First-principles data

| Formula | Space group | System | experimental value | Functional | Result |
|---|---|---|---|---|---|
| Ru₂Co₂NiAl₅ intermetallic | R3̄m | - | - | DFT (PBEsol) | unit-cell parameter a 4.092 Å; lattice parameter c 25.08 Å; volumetric mass density 7.036 g/cm^3; average nearest-neighbor distance 2.471 Å; shortest interatomic distance d_min 2.428 Å |
| PdSnSe₂ (palladium tin selenide) | R3̄m | - | - | r2SCAN meta-GGA | unit-cell parameter a 3.962 Å; lattice parameter c 18.85 Å; volumetric mass density 7.449 g/cm^3; average nearest-neighbor distance 2.729 Å; shortest interatomic distance d_min 2.680 Å |
| stannite-type Cu₂CdSnTe₄ | - | Hg-on-Cd substitution, on 1 of 4 sublattice sites | - | r2SCAN meta-GGA | unit-cell parameter a 6.259 Å; lattice parameter c 12.36 Å; doped-site bond distance d_avg, averaged over the 4 nearest neighbours 2.848 Å; volumetric strain based on volume per atom 0.009 % |
| SrAu₃Si₂ (strontium gold silicide) | P1̄ | Al-on-Si substitution (6-fold site), on 1 of 8 sublattice sites | - | r2SCAN meta-GGA | unit-cell parameter a 4.347 Å; b 7.654 Å; lattice parameter c 8.250 Å; doped-site bond distance d_avg, averaged over the 6 nearest neighbours 2.656 Å; volumetric strain based on volume per atom 0.553 % |
| Sr5Ir3O12 | P-62m | Pt substituting for Ir, 1 in 6 | - | r2SCAN meta-GGA | unit-cell parameter a 9.862 Å; lattice parameter c 3.269 Å; doped-site bond distance d_avg, averaged over the 6 nearest neighbours 2.049 Å; volumetric strain based on volume per atom 0.294 % |
| C-type Sc₂O₃ | - | W-on-Sc substitution (site 1 of 2), on 1 of 16 sublattice sites | - | DFT (PBEsol) | unit-cell parameter a 9.788 Å; doped-site bond distance d_avg, averaged over the 6 nearest neighbours 2.112 Å; volumetric strain based on volume per atom 0.006 % |
| ZrMo₃S₈ (zirconium molybdenum sulfide) | Imm2 | - | - | r²SCAN+D3(BJ) | unit-cell parameter a 3.253 Å; b 24.44 Å; lattice parameter c 5.678 Å |
| ZrW₂O₈ (zirconium tungsten oxide) | - | S-on-O substitution (1-fold site) in a sheet, on 1 of 24 sublattice sites | - | HSE06 hybrid DFT | unit-cell parameter a 5.907 Å; thickness t measured between outermost atomic centres 7.353 Å; average distance from the dopant atom to the nearest neighboring atom 2.117 Å; areal strain based on area per atom -0.112 % |
| anorpiment (As₂S₃) | - | Zn-on-As substitution (site 1 of 4), on 1 of 16 sublattice sites | - | r²SCAN+D3(BJ) | unit-cell parameter a 5.885 Å; b 8.637 Å; lattice parameter c 10.18 Å; doped-site bond distance d_avg, averaged over the 3 nearest neighbours 2.240 Å; volumetric strain based on volume per atom -0.740 % |
| ZrSn₄S₁₀ (zirconium tin sulfide) | - | sheet | - | r2SCAN meta-GGA | unit-cell parameter a 3.672 Å; b 16.08 Å; thickness t measured between outermost atomic centres 3.001 Å |
| HfGe₂Si₃N₈ | R3̄m | Sn-on-Si substitution, on 1 of 6 sublattice sites | - | r2SCAN meta-GGA | unit-cell parameter a 5.827 Å; lattice parameter c 14.41 Å; doped-site bond distance d_avg, averaged over the 6 nearest neighbours 2.104 Å; volumetric strain based on volume per atom 4.225 % |
| zinc blende ZnO | - | Ni-on-Zn substitution, on 1 of 27 sublattice sites | - | r2SCAN meta-GGA | unit-cell parameter a 4.552 Å; volumetric strain based on volume per atom -0.064 % |
| FeVO₄ (iron vanadium oxide) | I4̄m2 | Sn-on-vanadium substitution, on 1 of 4 sublattice sites | - | DFT (PBEsol) | unit-cell parameter a 5.783 Å; lattice parameter c 8.323 Å; doped-site bond distance d_avg, averaged over the 4 nearest neighbours 1.944 Å; volumetric strain based on volume per atom 2.598 % |
| MnCo2Sn | Fm-3m | Bi substituting for Co, 1 in 16 | - | r2SCAN meta-GGA | unit-cell parameter a 6.087 Å; doped-site bond distance d_avg, averaged over the 8 nearest neighbours 2.853 Å; volumetric strain based on volume per atom 7.052 % |
| Ti₂RhSi₂ (titanium rhodium silicide) | P4/mbm | Ge-on-Si substitution, on 1 of 12 sublattice sites | - | r2SCAN meta-GGA | unit-cell parameter a 6.124 Å; lattice parameter c 3.893 Å; doped-site bond distance d_avg, averaged over the 9 nearest neighbours 2.594 Å; volumetric strain based on volume per atom 0.551 % |
| ScSbSe₂Te | - | As-on-Te substitution (next to 3 Sb) in a sheet, on 1 of 6 sublattice sites | - | r2SCAN meta-GGA | unit-cell parameter a 3.928 Å; b 10.84 Å; thickness t measured between outermost atomic centres 7.085 Å; doped-site bond distance d_avg, averaged over the 3 nearest neighbours 2.680 Å; areal strain based on area per atom -1.834 % |
| AgCuAl₂ intermetallic | P3m1 | Ga-on-Al substitution (next to 3 Ag and 9 Al), on 1 of 18 sublattice sites | - | r2SCAN meta-GGA | unit-cell parameter a 2.852 Å; lattice parameter c 8.579 Å; doped-site bond distance d_avg, averaged over the 12 nearest neighbours 2.826 Å; volumetric strain based on volume per atom 0.109 % |
| cubic InN | - | Hg-on-In substitution, on 1 of 16 sublattice sites | - | r2SCAN meta-GGA | unit-cell parameter a 5.010 Å; doped-site bond distance d_avg, averaged over the 4 nearest neighbours 2.287 Å; volumetric strain based on volume per atom 0.618 % |
| YCuS2 | P212121 | N substituting for S (site 1 of 2), 1 in 16 | - | r2SCAN meta-GGA | unit-cell parameter a 4.200 Å; b 6.037 Å; lattice parameter c 12.37 Å; doped-site bond distance d_avg, averaged over the 5 nearest neighbours 2.228 Å; volumetric strain based on volume per atom -2.087 % |
| Cs2Li3At5 | C2/m | Mn substituting for Li (6-fold site), 1 in 9 | - | HSE06 hybrid DFT | unit-cell parameter a 17.30 Å; b 4.901 Å; lattice parameter c 11.36 Å; doped-site bond distance d_avg, averaged over the 6 nearest neighbours 3.380 Å; volumetric strain based on volume per atom 1.095 % |
| FrLiMgTe₂ (francium lithium magnesium telluride) | I4̄m2 | - | - | HSE06 hybrid DFT | unit-cell parameter a 4.667 Å; lattice parameter c 15.99 Å |
| cubic Mg₃N₂ | - | Br-on-N substitution (site 2 of 2), on 1 of 16 sublattice sites | - | r2SCAN meta-GGA | unit-cell parameter a 10.14 Å; doped-site bond distance d_avg, averaged over the 6 nearest neighbours 2.607 Å; volumetric strain based on volume per atom 6.394 % |
| B2 LaTl | - | - | a = 3.936 Å (B2) | r2SCAN meta-GGA | unit-cell parameter a 3.978 Å; volumetric mass density 9.055 g/cm^3; average nearest-neighbor distance 3.445 Å; shortest interatomic distance d_min 3.445 Å |
| Ti₃Zn₂Ga intermetallic | C2/m | Cd-on-Ga substitution, on 1 of 6 sublattice sites | - | r2SCAN meta-GGA | unit-cell parameter a 4.006 Å; b 12.02 Å; lattice parameter c 3.843 Å; doped-site bond distance d_avg, averaged over the 12 nearest neighbours 2.841 Å; volumetric strain based on volume per atom 1.068 % |